HSE06 gives a neutral Zn interstitial in Sr2ZnGa4Ge3 (space group P-4m2) (40-atom cell, from the pure elements) (remark: doubtful: it includes the strain energy of another functional's geometry) a formation enthalpy of 2.10 eV. rVV10 predicts that a neutral missing molybdenum atom (site 3 of 3) in Mo$_{3}$TiS$_{6}$Te$_{2}$ (space group #1) (vs. pure elements, 24 atoms/cell) (remark: doubtful: it relaxed to a cell whose proportions differ from the given one's by over 8%) has a formation enthalpy of 5.45 eV. LDA predicts that the neutral calcium self-interstitial in TiCa$_{2}$O$_{4}$ (space group #70) (vs. pure elements, 28 atoms/cell) (remark: doubtful: it includes the strain energy of another functional's geometry) has a formation enthalpy of 2.37 eV. PET-OMat-S (machine-learned potential) predicts that a neutral missing aluminum atom in AlNi$_{5}$As (space group #123) (vs. pure elements, 28 atoms/cell) has a formation enthalpy of 3.91 eV. r2SCAN gives a neutral In-on-Au antisite (3-fold site) in Ca3Au4Zn2In2 (space group P-3m1) (33-atom cell, from the pure elements) a formation enthalpy of 0.61 eV. PBEsol predicts that a neutral Rh-on-Hf antisite in HfRhNiSn (space group F-43m) (32-atom cell, from the pure elements) has a formation enthalpy of 2.01 eV. PBEsol gives neutral antisite scandium on the gold sublattice (site 1 of 2) in InAu$_{4}$Sc$_{5}$ (space group #123) (vs. pure elements, 40 atoms/cell) a formation enthalpy of 1.92 eV. LDA gives a neutral Sn vacancy (site 1 of 5) in Sn5Ge11 (space group P1) (48-atom cell, Ge-rich) (remark: doubtful: it includes the strain energy of another functional's geometry) a formation enthalpy of 0.57 eV. SG4 predicts that the neutral silicon self-interstitial in SrSi2-type BaSi$_{2}$ (supercell of 24 atoms, under silicon-rich conditions) has a formation enthalpy of 2.40 eV. r2SCAN+SOC gives a neutral Nb interstitial in Ti2TaNbC3 (space group R3m) (28-atom cell, from the pure elements) (remark: doubtful: it includes the strain energy of another functional's geometry) a formation enthalpy of 5.13 eV. PBEsol predicts that a neutral missing silicon atom in Co$_{3}$Si (space group #225) (supercell of 32 atoms, under cobalt-rich conditions) has a formation enthalpy of 1.75 eV. r2SCAN gives neutral antisite tin on the copper sublattice in a sheet of SnCu$_{2}$Br$_{6}$ (vs. pure elements, 36 atoms/cell) a formation enthalpy of -0.28 eV. HSE06 predicts that a neutral C interstitial in MgWRh6 (space group P4/mmm) (32-atom cell, from the pure elements) (remark: doubtful: it includes the strain energy of another functional's geometry) has a formation enthalpy of -0.54 eV. LDA predicts that the neutral manganese self-interstitial in BiMnNa (space group #129) (vs. pure elements, 24 atoms/cell) (remark: doubtful: it includes the strain energy of another functional's geometry) has a formation enthalpy of 1.83 eV. PET-OMat-S (machine-learned potential) predicts that a neutral missing nitrogen atom (site 7 of 8) in ordered Sc$_{0.5}$In$_{0.125}$Ga$_{0.375}$N (space group #156) (vs. pure elements, 48 atoms/cell) has a formation enthalpy of 2.40 eV. r2SCAN+D4 gives a neutral missing strontium atom in Al$_{7}$Ag$_{2}$CaSr$_{2}$ (space group #12) (vs. pure elements, 36 atoms/cell) (remark: doubtful: it includes the strain energy of another functional's geometry) a formation enthalpy of 2.21 eV. r2SCAN+D3(BJ) gives a neutral Ga-on-In antisite (site 2 of 2) in In3Ga3Al2P8 (space group P-4) (32-atom cell, from the pure elements) a formation enthalpy of -0.26 eV. r2SCAN predicts that a neutral Ta vacancy in TaNi7As2 (space group I4/mmm) (50-atom cell, from the pure elements) has a formation enthalpy of 1.98 eV. HSE06 predicts that a neutral missing zinc atom (4-fold site) in ordered BaMg$_{0.5}$Zn$_{1.5}$Al$_{2}$ (space group #115) (vs. pure elements, 30 atoms/cell) (remark: doubtful: it includes the strain energy of another functional's geometry) has a formation enthalpy of 1.73 eV. HSE06+D3(BJ) gives neutral antisite niobium on the vanadium sublattice in NbVO$_{4}$ (space group #187) (vs. pure elements, 24 atoms/cell) (remark: doubtful: it includes the strain energy of another functional's geometry) a formation enthalpy of -1.44 eV. WC predicts that the neutral selenium self-interstitial in Sc$_{6}$Te$_{2}$Se (space group #12) (vs. pure elements, 27 atoms/cell) (remark: doubtful: it includes the strain energy of another functional's geometry) has a formation enthalpy of -1.54 eV. HSE06 predicts that neutral antisite yttrium on the barium sublattice in Bi$_{4}$Ag$_{3}$YBa$_{2}$ (space group #115) (vs. pure elements, 30 atoms/cell) (remark: doubtful: it includes the strain energy of another functional's geometry) has a formation enthalpy of 1.69 eV. r2SCAN gives a neutral Pd vacancy (site 2 of 5) in MnPd14Cu (space group P4/mmm) (32-atom cell, from the pure elements) a formation enthalpy of 1.13 eV. MS-B86bl predicts that a neutral Ba interstitial in Ba4SrSn3O12 (space group Im-3m) (40-atom cell, from the pure elements) (remark: doubtful: it includes the strain energy of another functional's geometry) has a formation enthalpy of 0.64 eV.